Calculated properties

We ran DFT (r2SCAN) on Al2LaGe2 (space group P-3m1) and found that its quadrupole coupling size (Al) is 1.50 MHz, its highest NQR line (Al) is 0.449 MHz, its field gradient Vzz (Ge) is -2.54 ×10²¹ V/m², its field gradient's asymmetry (Ge) is 0.00, its quadrupole coupling size (Ge) is 12.0 MHz and its highest NQR line (Ge) is 2.01 MHz.

We ran DFT (r2SCAN) on CuGa (space group C2/m) and found that its interband ε2 (3 eV) is 12 and its interband ε2 (5 eV) is 7.1.

When Zn2AgNaBr6 (space group C2/c) is calculated with r²SCAN+rVV10, the nearest neighbours (Zn–Br) is 2.37 Å, the nearest neighbours (Ag–Br) is 2.79 Å and the nearest neighbours (Na–Br) is 2.87 Å.

When Al3ZnPt4Ca2 (space group P-4m2) is calculated with DFT (r2SCAN), the states at Fermi level with spin-orbit coupling is 0.35 per eV per atom and the cohesive energy with spin-orbit coupling is 4.71 eV/atom.